Calculated properties

| Compound | System | Functional | Remark | log₁₀ of the equilibrium fractional surface coverage of the undissociated molecule at 250 °C, reactions excluded |
|---|---|---|---|---|
| OH-terminated disordered RuO$_2$ layer on Ru(0001) at 3.8 OH/nm², modelling native ruthenium oxide | tetrakis(dimethylamido)hafnium adsorbed on a full inhibitor layer of acetic acid (bound by AcOH + OH* → C2H3O2* + H2O; 3.8 per nm²), 1.57 nm² surface unit cell, gas-phase pressure of 10 Pa | transition-state theory on rev-vdW-DF2//r2SCAN+rVV10 | not checked against measurements; its electronic state is in doubt; one patch of a glass that a learned potential made; with estimated vibrations | -9.6 |